Crystal  Case  Method  Remark  Relative energy ΔE referenced to 0.75 perovskite CaTiO3 and 0.25 perovskite LaAlO3 [meV per formula unit]
CaTiO3 (perovskite, 8 f.u. cell, 2 La in place of Ca, 2 Al in place of Ti)  single quasirandom atomic arrangement, relaxed to σij = 0  HSE06 on r2SCAN+rVV10 geometries  not checked against measurements; the perovskite cell's tilts and polarity may come from its cation order  42.3